First-principles data

Ge substituting for Ga (next to 2 Co and 3 Ga) in LaCoGa6 (P4/mmm) (1 in 24) was studied in HSE06, where its density of states within about 0.4 eV of the Fermi level equals 0.261 states/eV per atom.
Within rVV10, a substitutional Ni impurity at the Ti site in monoclinic ZrTiTe4 (P2/m) (1 in 4) is found to have a density of states within about 0.4 eV of the Fermi level of 0.545 states/eV per atom.
A substitutional Cd impurity at the Si site in beta1-Ni3Si (1 in 8) was studied in SG4, where its density of states within about 0.4 eV of the Fermi level equals 0.821 states/eV per atom.
Within HSE06, monoclinic La3NiCu3 (C2/m) is found to have a density of states within about 0.4 eV of the Fermi level of 0.573 states/eV per atom.
Within HSE06, triclinic Sr2Ca3Zn2 (P-1) is found to have a density of states within about 0.4 eV of the Fermi level of 0.894 states/eV per atom.
C substituting for N in Ca3WN3 (P63/m) (1 in 12) was studied in r²SCAN+rVV10, where its density of states within about 0.4 eV of the Fermi level equals 0.347 states/eV per atom.
trigonal TiPt3Te8 (P-3m1) was studied in rev-vdW-DF2, where its density of states within about 0.4 eV of the Fermi level equals 0.548 states/eV per atom.
Within HSE06, monoclinic NbW3S3Se5 (Pm) is found to have a density of states within about 0.4 eV of the Fermi level of 0.178 states/eV per atom.
A neutral C interstitial in monoclinic Ba4AgGe (C2/c) (24-atom cell) was studied in HSE06 (remark: doubtful: the average over energy may be far from the value at the Fermi level itself, and can even change the other way), where its density of states within about 0.4 eV of the Fermi level equals 0.696 states/eV per atom.
Au2Sn3 (P63/mmc) was studied in PBEsol (remark: doubtful), where its density of states within about 0.4 eV of the Fermi level equals 0.390 states/eV per atom.
rhombohedral Hf3VTe8 (R-3m) was studied in r²SCAN+D3(BJ) (remark: doubtful), where its density of states within about 0.4 eV of the Fermi level equals 0.505 states/eV per atom and its largest spin moment on one atom equals 0.000 μB.
A neutral N vacancy (site 3 of 3) in Hf3Zr2C2N3 (I4mm) (50-atom cell) was studied in PBEsol, where its density of states within about 0.4 eV of the Fermi level equals 0.261 states/eV per atom.
Te substituting for S in Pt2AgS4 (I41/amd) (1 in 16) was studied in PBEsol, where its density of states within about 0.4 eV of the Fermi level equals 0.483 states/eV per atom.
Within r²SCAN, tetragonal Mn3Co4Ga (I4/mmm) is found to have a density of states within about 0.4 eV of the Fermi level of 0.780 states/eV per atom, a spin polarisation near the Fermi level of 38.76 % and a largest spin moment on one atom of 3.189 μB.
Within PBEsol, a neutral vacant Cu site in tetragonal PtCuAl6 (P4/mmm) (32-atom cell) is found to have a density of states within about 0.4 eV of the Fermi level of 0.376 states/eV per atom.
triclinic Pt2Pd4GeSi2 (P1) was studied in PBEsol, where its density of states within about 0.4 eV of the Fermi level equals 0.218 states/eV per atom.
monoclinic CaPdAs2 (P2_1/m) was studied in HSE06, where its density of states within about 0.4 eV of the Fermi level equals 0.287 states/eV per atom.
Within PBEsol, a substitutional Ga impurity at the Si site (12-fold site) in C49 TiSi2 (1 in 36) is found to have a density of states within about 0.4 eV of the Fermi level of 0.275 states/eV per atom.
A substitutional C impurity at the N site in anti-ReO3-type Na3N (1 in 8) was studied in WC, where its density of states within about 0.4 eV of the Fermi level equals 0.606 states/eV per atom.
A neutral vacant Ta site in hexagonal Ta2W3C5 (P-6m2) (40-atom cell) was studied in HSE06, where its density of states within about 0.4 eV of the Fermi level equals 0.276 states/eV per atom.
Within HSE06, tetragonal WPdNi6 (P4/mmm) is found to have a density of states within about 0.4 eV of the Fermi level of 0.382 states/eV per atom.
Within r²SCAN, SrCa3Zn8 (P3m1) is found to have a density of states within about 0.4 eV of the Fermi level of 0.436 states/eV per atom.
A neutral vacant Y site (13-fold site) in hexagonal Y8Ru (P-62m) (27-atom cell) was studied in HSE06, where its density of states within about 0.4 eV of the Fermi level equals 1.052 states/eV per atom.
hexagonal Zr3O (P6_322) was studied in TM, where its density of states within about 0.4 eV of the Fermi level equals 0.681 states/eV per atom.
A substitutional Zr impurity at the Ta site in trigonal TiSi3TaC5 (P3m1) (1 in 4) was studied in HISS, where its density of states within about 0.4 eV of the Fermi level equals 0.162 states/eV per atom.
orthorhombic Y3GeTe2 (Immm) was studied in SOGGA, where its density of states within about 0.4 eV of the Fermi level equals 0.340 states/eV per atom.
Within r²SCAN+D3(BJ), trigonal Sc2C (P-3m1) is found to have a density of states within about 0.4 eV of the Fermi level of 0.728 states/eV per atom.
Within MGGAC, a neutral vacant Sc site (12-fold site) in orthorhombic Sc3Si (Pnma) (32-atom cell) is found to have a density of states within about 0.4 eV of the Fermi level of 1.018 states/eV per atom.
monoclinic Sn2Ge3C (Cm) was studied in r²SCAN, where its density of states within about 0.4 eV of the Fermi level equals 0.136 states/eV per atom, its shear modulus (Hill average) equals 44.82 GPa, its Young's modulus (Hill average) equals 111.0 GPa, its Poisson's ratio (Hill average) equals 0.238, its longitudinal speed of sound in a polycrystal equals 4.726 km/s and its transverse speed of sound in a polycrystal equals 2.772 km/s.
Within r²SCAN, monoclinic Ca2RuCuZn6 (C2/m) is found to have a density of states within about 0.4 eV of the Fermi level of 0.399 states/eV per atom.
HfCo6Ga5 (Cmmm) was studied in HISS, where its density of states within about 0.4 eV of the Fermi level equals 0.320 states/eV per atom, its spin polarisation near the Fermi level equals -38.31 % and its largest spin moment on one atom equals 1.443 μB.
Within PBEsol, a substitutional Cu impurity at the Cr site in cubic Cr2Ir (Fd-3m) (1 in 16) is found to have a density of states within about 0.4 eV of the Fermi level of 0.832 states/eV per atom.